DFT results

orthorhombic SnSiO$_4$ (#65), +0.8% uniaxial deformation along [100] by GGA-PBEsol => longest distance from Si to its first shell of neighbours 1.861 Å, mean transverse strain -0.168 %
monoclinic Ni$_2$GeSi (#11), -1% uniaxial deformation along [010] by GGA-PBE => longest distance from Si to its first shell of neighbours 2.407 Å, mean transverse strain 0.390 %
monoclinic SnSi$_7$C$_8$ (#8), -3% uniaxial deformation along [001] by GGA-PBE => longest distance from Si to its first shell of neighbours 1.972 Å, mean transverse strain 0.498 %
monoclinic Ge$_{11}$Si (#8), -0.5% equibiaxial strain in (010) by GGA-PBEsol => longest distance from Si to its first shell of neighbours 2.424 Å, strain normal to the (010) plane 0.246 %
orthorhombic Ti$_2$HfMoSi$_4$ (#25), under 4 GPa by GGA-PBE => longest distance from Si to its first shell of neighbours 3.004 Å, change in volume -3.607 %
orthorhombic VPt$_2$Si$_3$ (#26), +1% equibiaxial strain in (001) by r²SCAN => longest distance from Si to its first shell of neighbours 2.996 Å, strain normal to the (001) plane -0.610 %
orthorhombic GeSi$_2$O$_6$ (#21), under 3 GPa by GGA-PBEsol => longest distance from Si to its first shell of neighbours 1.613 Å, change in volume -2.481 %
orthorhombic HfNiSi$_2$ (#25), under 20 GPa by GGA-PBEsol => longest distance from Si to its first shell of neighbours 2.933 Å, change in volume -10.63 %
monoclinic GeSiN$_2$O (#8), -1.5% equibiaxial strain in (001) by GGA-PBE => longest distance from Si to its first shell of neighbours 1.745 Å, strain normal to the (001) plane 0.344 %
orthorhombic SiSn (#44) by GGA-PBE => longest distance from Si to its first shell of neighbours 2.632 Å
orthorhombic ScVSi$_2$ (#31), +1% equibiaxial strain in (001) by GGA-PBE => longest distance from Si to its first shell of neighbours 2.995 Å, strain normal to the (001) plane -0.571 %
orthorhombic ZrNiSi$_2$ (#31), -1.6% equibiaxial strain in (001) by GGA-PBE => longest distance from Si to its first shell of neighbours 2.948 Å, strain normal to the (001) plane 1.592 %
monoclinic Co$_3$Ni$_2$Si$_{10}$ (#12), -2% uniaxial deformation along [001] by GGA-PBEsol => longest distance from Si to its first shell of neighbours 2.693 Å, mean transverse strain 0.494 %
NaAlSi$_2$O$_6$ jadeite, +0.75% equibiaxial strain in (001) by r²SCAN => longest distance from Si to its first shell of neighbours 1.644 Å, strain normal to the (001) plane -0.363 %
monoclinic SnGeSi$_4$O$_{12}$ (#5), under 8 GPa by GGA-PBEsol => longest distance from Si to its first shell of neighbours 1.640 Å, change in volume -16.24 %
orthorhombic Sn$_3$SiGe$_2$ (#44), -2% equibiaxial strain in (001) by GGA-PBEsol => longest distance from Si to its first shell of neighbours 2.583 Å, strain normal to the (001) plane 1.867 %
monoclinic Co$_4$NiSi$_{10}$ (#12), +0.8% uniaxial deformation along [001] by GGA-PBE => longest distance from Si to its first shell of neighbours 2.742 Å, mean transverse strain -0.287 %
HfSi2O6 (C2), +1.6% biaxial strain in the (001) plane by GGA-PBE => longest distance from Si to its first shell of neighbours 1.640 Å, strain normal to the (001) plane -0.765 %
orthorhombic GeSiO$_4$ (#65), under 2 GPa by GGA-PBE => longest distance from Si to its first shell of neighbours 1.812 Å, change in volume -0.849 %
Ti4AlSi3 (Pm), -0.8% biaxial strain in the (010) plane by r²SCAN => longest distance from Si to its first shell of neighbours 2.784 Å, strain normal to the (010) plane 0.607 %
orthorhombic Ru$_5$Si$_3$ (#55), -0.8% equibiaxial strain in (001) by GGA-PBEsol => longest distance from Si to its first shell of neighbours 3.046 Å, strain normal to the (001) plane 0.730 %
orthorhombic TiNbSi$_4$ (#38), -4.5% equibiaxial strain in (001) by GGA-PBE => longest distance from Si to its first shell of neighbours 2.847 Å, strain normal to the (001) plane 4.461 %
SnSi5 (C2/m), -3% biaxial strain in the (100) plane by DFT-LDA => longest distance from Si to its first shell of neighbours 2.554 Å, strain normal to the (100) plane 2.300 %
monoclinic In$_2$GeSiO$_7$ (#8), -1% uniaxial deformation along [010] by GGA-PBEsol => longest distance from Si to its first shell of neighbours 1.655 Å, mean transverse strain 0.351 %